{"formula": "ordered In0.5Al1.5O3", "sg": "Cm", "xc": "PBEsol", "remark": "doubtful", "reciprocal of the direction-averaged inverse hole effective mass [m₀]": 1.490}
{"formula": "Ba2LaNbO6", "sg": "C2/m", "case": "biaxially strained by +1.5% in the (010) plane", "xc": "r2SCAN", "remark": "doubtful", "reciprocal of the direction-averaged inverse hole effective mass [m₀]": 2.291}
{"formula": "Cl6PbSnZn", "sg": "P312", "xc": "PBE", "remark": "doubtful", "reciprocal of the direction-averaged inverse hole effective mass [m₀]": 0.651}
{"formula": "ordered TlBr0.5I0.5", "sg": "P4/mmm", "xc": "PBE", "reciprocal of the direction-averaged inverse hole effective mass [m₀]": 0.376, "Voigt–Reuss–Hill shear modulus [GPa]": 6.17, "Young's modulus (Voigt–Reuss–Hill average) [GPa]": 16.24, "elastic constant C11 [GPa]": 22.87, "elastic constant C12 [GPa]": 15.99}
{"formula": "fluorite-type SrCl2", "sg": "Fm-3m", "xc": "r2SCAN+D3(BJ)-ATM", "reciprocal of the direction-averaged inverse hole effective mass [m₀]": 1.071}
{"formula": "ordered W0.5Mo0.5S0.25Se1.75", "sg": "P3m1", "xc": "PBE+D3(BJ)", "reciprocal of the direction-averaged inverse hole effective mass [m₀]": 0.986}
{"formula": "Al6O12Te", "sg": "R-3", "xc": "MS2", "reciprocal of the direction-averaged inverse hole effective mass [m₀]": 1.115}
{"formula": "BaHfO6PbSr", "sg": "F-43m", "case": "cell parameters taken from BaSrHfTiO6", "xc": "SCAN", "remark": "doubtful", "reciprocal of the direction-averaged inverse hole effective mass [m₀]": 0.601}